When the 180° domain wall on (010) in polar orthorhombic (Pca21) Hf0.982Si0.018O2 (with the tetragonal pattern reversed and the polar layers in register, which is locally Pbca, one random arrangement of 168 sites) is calculated with HSE06 on r²SCAN+rVV10 geometries (remark: not checked against measurements), the wall energy is -11 mJ/m².